First-principles data

- α-cristobalite SiO2(101) with 4.9 Cl per nm², Al atom (in C2H6Al; bonded to 2 C, and to Cl of the surface) of reacted AlMe3 (split into C2H6AlCl (with Cl from the slab, with no bond to the surface) and CH3 (on Si)), coverage 0.61 per nm²: PBEsol ΔSCF on r2SCAN+rVV10 geometries (remark: its lab check passed, but had no case like this; its calibration, in a metal, may not carry over; other products may be lower) core-level Al 2p3/2 binding energy (from the vacuum level of the adsorbate-free surface, calibrated to one measured line) 79.21 eV
- chlorinated α-Al2O3(0001), with 5.1 terminal Cl and 5.1 bridging OH per nm², surface Al atom (bonded to 3 O and 2 Cl; 1.9 Å below the adsorbate-free surface's top heavy atom) beside the adsorbed product of the step O-H* + Zr(NMe2)4 → O-Zr(NMe2)3* + HNMe2, coverage 0.73 per nm²: r2SCAN ΔSCF on r2SCAN+rVV10 geometries (remark: its lab check passed, but had no case like this; its calibration, in a metal, may not carry over; the product may have lower forms) core-level Al 2p3/2 binding energy (from the vacuum level of the adsorbate-free surface, calibrated to one measured line) 81.41 eV
- (10-10) surface of AlN with one OH group bound to each outermost aluminum atom and one hydrogen atom to each outermost nitrogen atom, Al atom (bonded to 3 C, and to O of the surface) of intact adsorbed AlMe3, coverage 1.08 per nm²: r2SCAN ΔSCF on r2SCAN+rVV10 geometries (remark: its lab check passed, but had no case like this; the surface is metastable, as it has a lower form; its calibration, in a metal, may not carry over) core-level Al 2p3/2 binding energy (from the vacuum level of the adsorbate-free surface, calibrated to one measured line) 76.91 eV
- NH2/NH-terminated β-Si3N4(10-10) with 4.5 NH2 nm⁻² and 4.5 NH nm⁻², Al atom (bonded to 3 Cl, and to 2 N of the surface) of intact adsorbed AlCl3, coverage 0.76 per nm²: HSE06 ΔSCF on r2SCAN+rVV10 geometries (remark: its lab check passed, but had no case like this; its calibration, in a metal, may not carry over) core-level Al 2p3/2 binding energy (from the vacuum level of the adsorbate-free surface, calibrated to one measured line) 78.76 eV
- hydroxylated hexagonal La2O3(0001), with 10.0 OH per nm², Al atom (in C3H7AlO; bonded to O, and to 3 O of the surface) of the adsorbed product of the step O-H* + O-AlMe(OiPr)* → (O)2Al(OiPr)* + CH4 (earlier: AlMe2(OiPr) monomer binds at O-H and loses Me as CH4), coverage 0.83 per nm²: HSE06 ΔSCF on r2SCAN+rVV10 geometries (remark: its lab check passed, but had no case like this; one of several forms of this termination; the surface is metastable, as it has a lower form; its calibration, in a metal, may not carry over; the product may have lower forms; a little less sure, as it converged slowly) core-level Al 2p3/2 binding energy (from the vacuum level of the adsorbate-free surface, calibrated to one measured line) 76.54 eV
- bare Al(111) slab, surface Al atom (bonded to 9 Al, and to O of the adsorbate; level with the adsorbate-free surface's top heavy atom; one of 2 alike) beside reacted NO (split into N (on Al) and O (on Al)), coverage 0.91 per nm²: PBEsol ΔSCF on r2SCAN+rVV10 geometries (remark: its lab check passed, but had no case like this; other products may be lower) core-level Al 2p3/2 binding energy (from the Fermi level, calibrated to one measured line) 73.07 eV, core-level Al 2p3/2 binding-energy shift (relative to the substrate's own line) 0.42 eV
- amorphous Ta2O5 bearing 4.7 OH groups per square nanometer, Al atom (in C3H7AlO; bonded to O, and to 3 O of the surface) of the adsorbed product of the step O-H* + O-AlMe(OiPr)* → (O)2Al(OiPr)* + CH4 (earlier: AlMe2(OiPr) monomer binds at O-H and loses Me as CH4), coverage 0.79 per nm²: HSE06 ΔSCF on r2SCAN+rVV10 geometries (remark: its lab check passed, but had no case like this; one small patch, and a learned potential made the glass; the surface is metastable, as it has a lower form; its calibration, in a metal, may not carry over; the product may have lower forms) core-level Al 2p3/2 binding energy (from the vacuum level of the adsorbate-free surface, calibrated to one measured line) 79.42 eV
- amorphous InGaZnO4 bearing 6.9 OH groups per square nanometer, Al atom (in AlCl; bonded to Cl, and to 3 O of the surface) of the adsorbed product of the step O-H* + O-AlCl2* → (O)2AlCl* + HCl (earlier: AlCl3 monomer binds at O-H and loses Cl as HCl), coverage 0.86 per nm²: PBEsol ΔSCF on r2SCAN+rVV10 geometries (remark: its lab check passed, but had no case like this; one small patch, and a learned potential made the glass; the surface is metastable, as it has a lower form; its calibration, in a metal, may not carry over; the product may have lower forms) core-level Al 2p3/2 binding energy (from the vacuum level of the adsorbate-free surface, calibrated to one measured line) 78.24 eV
- HfO2 (amorphous, 6.7 surface F per nm²), Al atom (bonded to 2 C and Cl, and to O of the surface) of intact adsorbed AlMe2Cl, coverage 0.84 per nm²: HSE06 ΔSCF on r2SCAN+rVV10 geometries (remark: its lab check passed, but had no case like this; one small patch, and a learned potential made the glass; the surface is metastable, as it has a lower form; its calibration, in a metal, may not carry over) core-level Al 2p3/2 binding energy (from the vacuum level of the adsorbate-free surface, calibrated to one measured line) 78.81 eV
- bare W(110) slab, Al atom (bonded to 2 C and Cl, and to 3 W of the surface) of intact adsorbed AlMe2Cl, coverage 0.88 per nm²: PBEsol ΔSCF on r2SCAN+rVV10 geometries (remark: its lab check passed, but had no case like this; its calibration, in a metal, may not carry over; at best metastable, as a reacted form is lower) core-level Al 2p3/2 binding energy (from the Fermi level, calibrated to one measured line) 72.70 eV
- clean (010) surface of β-Ga2O3, Al atom (in C4H10Al; bonded to 2 C, and to 2 O of the surface) of reacted AlEt3 (split into C4H10Al (on Ga and O) and C2H5 (on Ga)), coverage 0.73 per nm²: r2SCAN ΔSCF on r2SCAN+rVV10 geometries (remark: its lab check passed, but had no case like this; the surface is metastable, as it has a lower form; its calibration, in a metal, may not carry over; other products may be lower) core-level Al 2p3/2 binding energy (from the vacuum level of the adsorbate-free surface, calibrated to one measured line) 79.92 eV